Calculated properties

Compound	Space group	Case	Method	Remark	Step dipole per period along the edge (positive values lower the work function) [D]
Rh	Fm-3m	step along [001] on the (110) surface, unreconstructed, one layer high, from the vicinal (430) surface with terraces 9.3 Å wide	DFT (PBEsol)	rough, as it depends on the slab's thickness; such dipoles came out smaller than the few measured ones	0.022
W	Im-3m	step running along the [010] direction on the (100) facet, obtained from the unreconstructed stepped (501) surface with single-layer steps and 7.9 Å terraces	DFT (PBEsol)	such dipoles came out smaller than the few measured ones	0.065
Co	Fm-3m	step running along the [011] direction on the (100) facet, obtained from the unreconstructed stepped (5 -1 1) surface with single-layer steps and 6.1 Å terraces	LDA on rescaled PBEsol geometries	such dipoles came out smaller than the few measured ones	0.080
TiN	Fm-3m	open step along [11-2] on the Ti-ended (111) surface, unreconstructed, one layer high, from the vicinal (7 11 9) surface with terraces 13.4 Å wide, second lowest-energy edge termination in PBEsol at midway chemical potentials, whose least coordinated atom is Ti with 2 neighbours, stoichiometric	RPBE on rescaled PBEsol geometries	such dipoles came out smaller than the few measured ones	1.059
Ti	P63/mmc	close-packed steps (A and B in turn) on the (0001) surface, unreconstructed, one layer high, from the vicinal (0 1 -1 11) surface with terraces 13.8 Å wide, mean of two alternating steps	RPBE on rescaled PBEsol geometries	such dipoles came out smaller than the few measured ones	0.392
NiSi2	-	open [11-2] step on the (111) surface, structure: fluorite (C1), reconstruction: none, terrace termination: full Si-Ni-Si layer, step height: one layer, vicinal surface: (597), terrace width: 13.3 Å, edge termination: third lowest in PBEsol energy at mid-range μ, least coordinated atom: Ni (CN 4), Si deficiency relative to bulk and terraces: 1 per period	LDA on rescaled PBEsol geometries	rough, as it depends on the slab's thickness; such dipoles came out smaller than the few measured ones	-0.101